Compound	Symmetry	Functional	Surface energy γ [J m⁻²]
AgCuI<sub>2</sub> (111)	I-42d, no. 122	r2SCAN+rVV10	0.22